PBEsol run on P₂TaV (space group P3̄m1), fixed VWP₂ cell finished: lowest optical phonon at the zone centre (negative if imaginary) = 217.8 cm⁻¹, resistivity from phonons at 300 K (in the basal plane) = 24.60 μΩ cm, resistivity from phonons at 300 K (along c) = 24.00 μΩ cm, electron-phonon coupling constant λ = 0.267, electrons' mean free path at 300 K = 7.267 nm
HISS run on SbYZn₆ (space group P4/mmm), fixed YPd₆Sb cell finished: computed band gap = 0.00 eV
HSE06+BSE run on AlO₄RbSi (space group I4̄) finished: binding energy of the lowest direct exciton = 0.985 eV, refractive index at 589 nm with excitons = 1.605; vs expt.: AlO4RbSi (isometric): refractive index = 1.531 (at 589 nm)
PET-OMat-S (machine-learned potential) run on CoNi3Ga4Ge4 (space group I-42m) (remark: without LO-TO splitting) finished: highest zone-center phonon = 261 cm⁻¹